Calculated properties

Compound & Space group & Theory & Mixing energy relative to In$_{2}$Te and Tl$_{2}$Te in the P63/mmc structure [meV/atom] \\
\hline
InTlTe & Cmc2$_{1}$, #36 & PET-OMAD-S (machine-learned potential) & 0.409 \\